compound; space group; method; theoretical energy gap [eV]
NaGdO2; R-3m; SCAN0; 6.37
Y₂PdCu₃Ga₄; P-4m2; HSE06; 0.00